Calculated properties

With r²SCAN+rVV10, we obtain for TiSCl in Pmmn a volume of 19.9 Å^3/atom.
With r²SCAN+rVV10, we obtain for CdHgSeS in #160 a bulk modulus B0 of 58 GPa.